crystal, space group, case, method, remark, result
BN, P63mc, "wurtzite structure, in tension along [2-1-10], other stresses relaxed", r2SCAN, past the first instability in r2SCAN, [0001] lateral strain at a longitudinal tensile strain of 17.5% -0.8 %; [0001] lateral strain at a longitudinal tensile strain of 20% -0.9 %; [0001] lateral strain at a longitudinal tensile strain of 22.5% -0.9 %; [0001] lateral strain at a longitudinal tensile strain of 25% -1.0 %; [0001] lateral strain at a longitudinal tensile strain of 27.5% -1.0 %
ZrO2, #29, "polar orthorhombic structure, axes b < c < a, in tension along [010], other stresses relaxed", r2SCAN, -, [100] lateral strain at a longitudinal tensile strain of 1% -0.3 %; [100] lateral strain at a longitudinal tensile strain of 2.5% -0.7 %; [100] lateral strain at a longitudinal tensile strain of 5% -1.4 %; [100] lateral strain at a longitudinal tensile strain of 7.5% -2.1 %; [100] lateral strain at a longitudinal tensile strain of 10% -2.7 %; [100] lateral strain at a longitudinal tensile strain of 12.5% -3.6 %
Cu, #225, "ordered alloy with Be substituting for 1 of 16 Cu atoms, neutral Cu15Be cell of symmetry Im-3m, in tension along [110], other stresses relaxed", r2SCAN, -, strain perpendicular to both the pulling direction and [001] at 1% axial extension 0.2 %; strain perpendicular to both the pulling direction and [001] at 2.5% axial extension 0.5 %; strain perpendicular to both the pulling direction and [001] at 5% axial extension 1.2 %; strain perpendicular to both the pulling direction and [001] at 6.2% axial extension 1.7 %; strain perpendicular to both the pulling direction and [001] at 7.5% axial extension 2.2 %; strain perpendicular to both the pulling direction and [001] at 10% axial extension 4.3 %
PtAl2, #225, "fluorite-type structure, in compression along [110], other stresses relaxed", r2SCAN, -, transverse strain ε⊥ orthogonal to [001] and the load under an applied compressive strain of 0.8% 0.2 %; transverse strain ε⊥ orthogonal to [001] and the load under an applied compressive strain of 2% 0.5 %; transverse strain ε⊥ orthogonal to [001] and the load under an applied compressive strain of 4% 1.0 %; transverse strain ε⊥ orthogonal to [001] and the load under an applied compressive strain of 5% 1.3 %
Ru, #225, "in tension along [210], other stresses relaxed", r2SCAN, past the first instability in r2SCAN, strain perpendicular to both the pulling direction and [001] at 7.5% axial extension -1.0 %; strain perpendicular to both the pulling direction and [001] at 10% axial extension -1.3 %; strain perpendicular to both the pulling direction and [001] at 12.5% axial extension -1.5 %; strain perpendicular to both the pulling direction and [001] at 15% axial extension -1.7 %; strain perpendicular to both the pulling direction and [001] at 16.1% axial extension -1.8 %; strain perpendicular to both the pulling direction and [001] at 17.5% axial extension -1.9 %
Sn, #141, "white-tin-type structure, in tension along [001], other stresses relaxed", r2SCAN, past the first instability in r2SCAN, [100] lateral strain at a longitudinal tensile strain of 20% -4.5 %
CuAl2, #140, "C16 structure, in tension along [110], other stresses relaxed", r2SCAN, past the first instability in r2SCAN, [001] lateral strain at a longitudinal tensile strain of 5% -1.3 %; [001] lateral strain at a longitudinal tensile strain of 7.5% -1.4 %; [001] lateral strain at a longitudinal tensile strain of 10% -1.0 %; [001] lateral strain at a longitudinal tensile strain of 12.5% -0.7 %
SiC, #216, "under a constant hydrostatic tension of 2 GPa, in tension along [100], other stresses relaxed, stress and strain counted from the hydrostatic state", r2SCAN, -, strain perpendicular to both the pulling direction and [010] at 15% axial extension -2.0 %; strain perpendicular to both the pulling direction and [010] at 17.5% axial extension -2.1 %; strain perpendicular to both the pulling direction and [010] at 20% axial extension -2.1 %; strain perpendicular to both the pulling direction and [010] at 22.5% axial extension -2.0 %; strain perpendicular to both the pulling direction and [010] at 25% axial extension -1.8 %; strain perpendicular to both the pulling direction and [010] at 27.5% axial extension -1.5 %
Re, #194, "in tension along [10-10], other stresses relaxed", r2SCAN, "in r2SCAN the structure is unstable, or nearly so, even before it's strained", strain perpendicular to both the pulling direction and [-12-10] at 15% axial extension -4.3 %; strain perpendicular to both the pulling direction and [-12-10] at 17.5% axial extension -5.1 %; strain perpendicular to both the pulling direction and [-12-10] at 20% axial extension -5.8 %; strain perpendicular to both the pulling direction and [-12-10] at 22.5% axial extension -6.7 %; strain perpendicular to both the pulling direction and [-12-10] at 25% axial extension -7.6 %; strain perpendicular to both the pulling direction and [-12-10] at 27.5% axial extension -8.7 %
CdTe, #216, "in tension along [210], other stresses relaxed", r2SCAN, -, strain perpendicular to both the pulling direction and [001] at 1% axial extension -0.2 %; strain perpendicular to both the pulling direction and [001] at 2.5% axial extension -0.5 %; strain perpendicular to both the pulling direction and [001] at 5% axial extension -0.7 %; strain perpendicular to both the pulling direction and [001] at 7.5% axial extension -0.9 %; strain perpendicular to both the pulling direction and [001] at 10% axial extension -1.0 %; strain perpendicular to both the pulling direction and [001] at 12.5% axial extension -0.8 %
GaSb, #216, "in tension along [110], other stresses relaxed", r2SCAN, -, [001] lateral strain at a longitudinal tensile strain of 25% -15.2 %; [001] lateral strain at a longitudinal tensile strain of 27.5% -18.1 %
Mo, #229, "ordered alloy with Ca substituting for 1 of 16 Mo atoms, neutral Mo15Ca cell of symmetry Pm-3m, in tension along [100], other stresses relaxed", r2SCAN, -, strain perpendicular to both the pulling direction and [010] at 1% axial extension -0.3 %; strain perpendicular to both the pulling direction and [010] at 2.5% axial extension -0.6 %; strain perpendicular to both the pulling direction and [010] at 5% axial extension -1.2 %; strain perpendicular to both the pulling direction and [010] at 7.5% axial extension -1.8 %; strain perpendicular to both the pulling direction and [010] at 10% axial extension -2.5 %; strain perpendicular to both the pulling direction and [010] at 12.5% axial extension -3.2 %
RhSi, #198, "B20 structure, in tension along [100], other stresses relaxed", r2SCAN, -, [010] lateral strain at a longitudinal tensile strain of 1% -0.3 %; [010] lateral strain at a longitudinal tensile strain of 2.5% -0.8 %; [010] lateral strain at a longitudinal tensile strain of 3.8% -1.2 %; [010] lateral strain at a longitudinal tensile strain of 4.4% -1.3 %; [010] lateral strain at a longitudinal tensile strain of 5% -1.5 %; [010] lateral strain at a longitudinal tensile strain of 5.4% -1.6 %
Mo3Al, #223, "Cr3Si-type structure, in tension along [110], other stresses relaxed", r2SCAN, -, [001] lateral strain at a longitudinal tensile strain of 1% -0.2 %; [001] lateral strain at a longitudinal tensile strain of 2.5% -0.4 %; [001] lateral strain at a longitudinal tensile strain of 5% -0.8 %; [001] lateral strain at a longitudinal tensile strain of 7.5% -1.2 %; [001] lateral strain at a longitudinal tensile strain of 10% -1.6 %; [001] lateral strain at a longitudinal tensile strain of 12.5% -2.0 %
InP, P63mc, "wurtzite structure, in tension along [0001], other stresses relaxed", r2SCAN, -, strain perpendicular to both the pulling direction and [2-1-10] at 15% axial extension -1.8 %; strain perpendicular to both the pulling direction and [2-1-10] at 16% axial extension -1.8 %; strain perpendicular to both the pulling direction and [2-1-10] at 17.5% axial extension -1.8 %; strain perpendicular to both the pulling direction and [2-1-10] at 20% axial extension -1.6 %